First-principles data

formula & symmetry & system & functional & remark & result \\
\hline
ekanite (Ca$_{2}$ThSi$_{8}$O$_{20}$) & - & Nb at the Th position & DD-RSH-CAM & - & (-/0) defect level above the top of the valence band 6.41 eV; (-/0) defect level below the bottom of the conduction band 2.95 eV \\
ScMn6Sn6 & P6/mmm & neutral Sn vacancy, site 2c at 1/3 2/3 0, Sn-rich & r2SCAN & - & defect formation energy (no ionic relaxation) 2.04 eV \\
Ce$_{2}$H$_{4}$Se & No. 166 & - & r2SCAN & - & bulk-to-shear modulus ratio 1.50; longitudinal speed of sound 4.81 km/s; transverse sound velocity 2.86 km/s; average acoustic velocity 3.17 km/s; θ$_{D}$ 385 K; minimum lattice thermal conductivity κ$_{min}$ 0.98 W/(m K) \\
intermetallic Fe$_{2}$Pd$_{9}$In & No. 123 & - & r2SCAN+SOC & - & magnetocrystalline anisotropy coefficient -0.21 MJ/m³; magnetic anisotropy energy (MAE) -0.11 meV per magnetic atom \\
copper zinc indium selenide (CuZn$_{2}$InSe$_{4}$) & No. 121 & - & HSE06+SOC & - & intrinsic Seebeck coefficient at 900 K with DOS scattering -760 μV K⁻¹ \\
BeO & P63mc & N migration by the vacancy mechanism, wurtzite, on O's site, paired with a vacancy of O, charge -1 & r2SCAN & only the highest hops were relaxed with spin polarisation & migration energy along at least the [1 -1 0] direction 5.07 eV \\
YCo3 on 4H-SiC(000-1) & - & - & r2SCAN & - & interfacial energy 0.81 J m-2 \\
hafnium gold carbide (Hf$_{4}$AuC$_{2}$) & No. 63 & - & r2SCAN & - & EFG V$_{zz}$ (Au) 30.0 ×10²¹ V/m²; EFG asymmetry (Au) 0.71; Au quadrupolar coupling constant C$_{Q}$ (absolute value) 397 MHz; highest nuclear quadrupole resonance frequency of gold 214 MHz \\
cerium iron silicide (CeFeSi) & No. 129 & - & r2SCAN & - & energy above the hull (EAH) 29 meV atom⁻¹ \\
intermetallic CaPtIn$_{6}$ & No. 123 & - & r2SCAN & - & EFG V$_{zz}$ (Pt) -1.79 ×10²¹ V/m²; EFG asymmetry (Pt) 0.00 \\
Ca2LaIr2 & Immm & 193Ir Mössbauer spectrum & r2SCAN & - & iridium quadrupole splitting Δ 3.09 mm/s; EFG V$_{zz}$ (Ir) 19.3 ×10²¹ V/m²; EFG asymmetry (Ir) 0.49 \\
lanthanum magnesium nickel oxide (La$_{2}$MgNiO$_{6}$) & No. 148 & Cr at the Ni position, under the most favorable growth conditions for the defect & r2SCAN with HSE06 band edges & - & formation energy in the +1 charge state with the Fermi level at the valence band maximum -1.43 eV; formation energy in the 0 charge state with the Fermi level at the valence band maximum 0.05 eV; formation energy in the -1 charge state with the Fermi level at the valence band maximum 2.38 eV \\